DFT results

[DFT (PBE)] Mo1 P4 Ta2 V1 (space group Pm), uniaxial ε_[010] = +2%, ε⊥ = 0: density of states within about 0.2 eV of the Fermi level = 0.407 states/eV per atom, energy relative to the unstrained cell = 4.409 meV/atom, uniaxial stress, positive in tension = 4.568 GPa
[DFT-LDA] NbAl (space group R-3m): density of states within about 0.2 eV of the Fermi level = 0.685 states/eV per atom, mean Fermi velocity = 5.048 10⁵ m/s